{"compound": "CsBaI₃", "space_group": "Cmcm", "method": "HSE06 hybrid DFT", "computed least direct gap [eV]": 4.81, "computed band gap with spin-orbit coupling [eV]": 4.30}
{"compound": "chalcopyrite CuAlSe2", "space_group": "I-42d", "system": "(101) surface", "method": "r2SCAN+rVV10", "surface energy [J/m2]": 0.62}
{"compound": "InSiSe₃", "space_group": "P3̄1m", "method": "optB86b-vdW", "density [g/cm³]": 5.03, "energy above competing phases [meV/atom]": -49}
{"compound": "K₃Au₃I₈", "space_group": "C2/c", "method": "HSE06 hybrid DFT", "computed least direct gap [eV]": 1.11, "computed band gap with spin-orbit coupling [eV]": 1.09}
{"compound": "Pt₅Te₄", "space_group": "P2₁/c", "method": "r2SCAN meta-GGA", "volume [Å³/atom]": 21.9}
{"compound": "CuIn₃Sb₂Te₂", "space_group": "P4̄m2", "method": "r2SCAN+rVV10", "elongation of the equilibrium shape": 1, "flatness of the equilibrium shape": 1.43, "share of the equilibrium shape on its main form of face [%]": 40, "mean surface energy of the equilibrium shape [J/m²]": 0.493, "formation energy of a 5 nm particle [eV per atom]": -0.128, "sphericity of the equilibrium shape": 0.92}
{"compound": "Zr₂MnFe₃", "space_group": "R3̄m", "system": "(112̄6)-oriented surface", "method": "r2SCAN meta-GGA", "surface energy [J/m2]": 2.41}
{"compound": "VNi₆Ge", "space_group": "P4/mmm", "method": "r2SCAN meta-GGA", "mean surface energy of the equilibrium shape [J/m²]": 2.037, "flatness of the equilibrium shape": 1.26, "elongation of the equilibrium shape": 1, "sphericity of the equilibrium shape": 0.92, "formation energy of a 5 nm particle [eV per atom]": 0.001}